Calculated properties

Bi4AsO4Br (C2/m) (at 2 GPa) was studied in DFT-PBE, where its a-axis lattice constant equals 12.78 Å, its cell parameter along the b axis equals 3.898 Å, its lattice constant c equals 8.029 Å, its density ρ equals 9.086 g/cm3, its average nearest-neighbor distance equals 2.443 Å and its minimum distance from Bi to its nearest neighbors equals 2.233 Å.
LiZnCrF6 (P-31c) was studied in PBE+U, where its a-axis lattice constant equals 5.063 Å and its lattice constant c equals 9.059 Å.
Within DFT-r2SCAN, Mg2Cu (P6_222) (+1% uniaxial strain along [1-100]) is found to have an a-axis lattice constant of 5.255 Å, a lattice constant c of 13.45 Å, a density ρ of 3.496 g/cm3, an average nearest-neighbor distance of 2.677 Å, a minimum distance from Cu to its nearest neighbors of 2.602 Å and a maximum first-shell Cu–neighbour separation r_max of 2.726 Å.
Within DFT-PBE, ordered Si0.5Ge0.5 (R-3m) is found to have an a-axis lattice constant of 3.967 Å, a lattice constant c of 19.45 Å, a density ρ of 3.785 g/cm3, an average nearest-neighbor distance of 2.420 Å, a minimum distance from Ge to its nearest neighbors of 2.431 Å and a maximum first-shell Ge–neighbour separation r_max of 2.452 Å.